Calculated properties

compound; space group; method; result
Ni6SiTe2; I4mm; r2SCAN meta-GGA; "EFG tensor eigenvalue Vzz for Si -1.01 ×10²¹ V/m²; Si quadrupolar asymmetry parameter ηQ 0.00"
Ba2RuPtP; P4/nmm; r2SCAN+rVV10; "EFG tensor eigenvalue Vzz for Ru 0.68 ×10²¹ V/m²; Ru quadrupolar asymmetry parameter ηQ 0.00; Ru quadrupolar coupling magnitude 7.55 MHz; highest Ru NQR frequency 2.27 MHz; EFG tensor eigenvalue Vzz for P -1.70 ×10²¹ V/m²; P quadrupolar asymmetry parameter ηQ 0.00"
VGaAl2; I4/mmm; r2SCAN meta-GGA; "EFG tensor eigenvalue Vzz for V -6.32 ×10²¹ V/m²; V quadrupolar asymmetry parameter ηQ 0.00; V quadrupolar coupling magnitude 7.95 MHz; highest V NQR frequency 1.70 MHz; EFG tensor eigenvalue Vzz for Ga 10.4 ×10²¹ V/m²; Ga quadrupolar asymmetry parameter ηQ 0.00"
Ca2Pd3O8; C2/m; r2SCAN meta-GGA; "EFG tensor eigenvalue Vzz for Ca -3.10 ×10²¹ V/m²; Ca quadrupolar asymmetry parameter ηQ 0.29; Ca quadrupolar coupling magnitude 3.06 MHz; highest Ca NQR frequency 0.649 MHz"
Sr2RuSbO6; P21/c; r2SCAN meta-GGA; "EFG tensor eigenvalue Vzz for Sr 4.99 ×10²¹ V/m²; Sr quadrupolar asymmetry parameter ηQ 0.89; Sr quadrupolar coupling magnitude 36.8 MHz; highest Sr NQR frequency 5.72 MHz; EFG tensor eigenvalue Vzz for Ru -16.9 ×10²¹ V/m²; Ru quadrupolar asymmetry parameter ηQ 0.40"
La3Zn2Al7; R-3m; r2SCAN meta-GGA; "EFG tensor eigenvalue Vzz for Zn -2.69 ×10²¹ V/m²; Zn quadrupolar asymmetry parameter ηQ 0.00; Zn quadrupolar coupling magnitude 7.94 MHz; highest Zn NQR frequency 2.38 MHz"
Mg2Rh3As; R-3m; r2SCAN meta-GGA; "EFG tensor eigenvalue Vzz for As -11.7 ×10²¹ V/m²; As quadrupolar asymmetry parameter ηQ 0.00; As quadrupolar coupling magnitude 87.9 MHz; highest As NQR frequency 44.0 MHz"
La6Ag2ON; P21/c; r2SCAN+rVV10; "EFG tensor eigenvalue Vzz for Ag 1.35 ×10²¹ V/m²; Ag quadrupolar asymmetry parameter ηQ 0.57; EFG tensor eigenvalue Vzz for O -0.63 ×10²¹ V/m²; O quadrupolar asymmetry parameter ηQ 0.97; O quadrupolar coupling magnitude 0.392 MHz; highest O NQR frequency 0.104 MHz"